{"formula": "individual Mo adatom on Cu(110) at +1.5% (tensile) in-plane biaxial strain", "xc": "r²SCAN+rVV10", "remark": "this method missed its lab check on metal adatoms; one such structure, met by chance", "free-atom-referenced adsorption energy once the atom has entered or restructured the surface [eV]": -3.514}